extra K atom in organosilicate glass (SiCOH) with one methyl group to three Si, E_F at midgap by PBEsol on r2SCAN geometries (remark: not checked against measurements; the glass is a bond-switching model) -> most stable charge state 1 e
an extra Cu atom in amorphous InGaZnO4, Fermi level at mid-gap by r2SCAN+rVV10 on r2SCAN geometries (remark: not checked against measurements; a learned potential made the glass) -> most stable charge state 2 e
added Na atom in a-Si₂N₂O, E_F at midgap by PBEsol on r2SCAN geometries (remark: not checked against measurements; a learned potential made the glass; the guest binds to a flaw of the glass in some cells) -> most stable charge state 1 e
added Pb atom in a-Al₂O₃, E_F at midgap by HSE06 on r2SCAN geometries (remark: not checked against measurements; a learned potential made the glass) -> most stable charge state 2 e
added Rh atom in a-HfO₂, E_F at midgap by DD-PBE0 on r2SCAN geometries (remark: not checked against measurements; a learned potential made the glass) -> most stable charge state 1 e
one extra Ca atom in 7% F fluorosilicate glass (SiOF), E_F at midgap by r2SCAN+rVV10 on r2SCAN geometries (remark: not checked against measurements; the glass is a bond-switching model) -> most stable charge state 2 e
SiC in P63mc, Ti on Si's site at the Si core of the basal 90° Shockley partial, 4H polytype, Burgers vector 1/3⟨1-100⟩, line along ⟨11-20⟩, glide plane (0001), core structure: glide set, with the double-period reconstruction, one defect per 12.3 Å of line by HSE06 on r2SCAN geometries (remark: not checked against measurements) -> most stable charge state (at the core, Fermi level at mid-gap) 0.00 e, most stable charge state (in the bulk, Fermi level at mid-gap) 0.00 e, transition level above the bulk valence band (+2/0, at the core) 0.82 eV, transition level above the bulk valence band (0/-1, at the core) 2.39 eV, transition level above the bulk valence band (0/-1, in the bulk) 3.00 eV
an extra Sn atom in fluorosilicate glass (SiOF) with 7% F, Fermi level at mid-gap by r²SCAN (remark: not checked against measurements; the glass is a bond-switching model) -> most stable charge state 1 e